DFT results

an O vacancy in amorphous InGaZnO4 (cooled at 3 K/ps), 168-atom sample no. 2 by r2SCAN (remark: a learned potential made the glass; not checked against measurements; corrected for the glass's own relaxation) → long-range migration barrier from the deepest site (charge +2) 1.47 eV